DFT results

Co2Ni7 (space group P-31m) was studied in PET-OMat-S (machine-learned potential), where its shear modulus (Hill average) equals 97.71 GPa, its Young's modulus (Hill average) equals 250.7 GPa, its elastic constant C11 equals 351.7 GPa, its elastic constant C12 equals 128.2 GPa, its elastic constant C13 equals 98.67 GPa and its elastic constant C33 equals 374.8 GPa.